Simulation summary

| crystal | system | theory | remark | result |
|---|---|---|---|---|
| bare Cu(100) | reaction [C6H6N]* + Hf(NMe2)4 → NMe2* + [C6H6N]Hf(NMe2)3 (Hf(NMe2)4 = tetrakis(dimethylamido)hafnium) at a full inhibitor layer of aniline (bound by aniline → C6H6N* + ½ H2; 3.9 per nm²), 1.01 nm² cell | r²SCAN+rVV10 | a surface atom is drawn up, over an unknown barrier; an inhibitor lifts off the surface, over an unknown barrier; an unconfirmed saddle | Bader net atomic charge of the reacting Cu at the saddle point 0.57 e; Bader net atomic charge of the reacting Hf at the saddle point 2.37 e |
| a-HfO2 with an OH site density of 6.7 sites/nm² | reaction C2H3O2* + H2O → AcOH + OH* at a full inhibitor layer of acetic acid (bound by AcOH + OH* → C2H3O2* + H2O; 6.7 per nm²), supercell area 1.19 nm², p_gas = 10 Pa | transition-state theory on r²SCAN+rVV10 | this method missed its lab check on layers' densities and losses; one patch of a glass that a learned potential made; with estimated vibrations | Arrhenius activation energy of the gaseous product's desorption step, 250 °C 0.70 eV; log10 of the pre-exponential factor for product desorption in s⁻¹ at 250 °C 17.1; log10 k in s⁻¹ for the product desorption step at 250 °C 10.4 |